Computed values

freestanding (010)-oriented HfO2 thin film 6 cation layers thick, cut from the ferroelectric orthorhombic Pca2_1 phase, 2×1 surface supercell, polar axis c, bare, 1 Si on the Hf sublattice per 53 Å² cell, dopants in the middle layers / one-shot HSE06 on r2SCAN+rVV10 orbitals and geometries (remark: not checked against measurements) / solution energy (taking up α-cristobalite and giving off monoclinic HfO2): 1.208 eV per Si
M-phase (P21/c) ZrO2 (111) film with 6 layers of metal ions and vacuum on both sides, bare, 1 Si substituting Zr per 49 Å² of cell area, dopants in the subsurface cation layer / LDA on r2SCAN+rVV10 geometries (remark: not checked against measurements) / solution energy (taking up α-cristobalite and giving off monoclinic ZrO2): 1.314 eV per Si / change on doping in the vacuum-level step (face near the dopants minus far face): -0.03 eV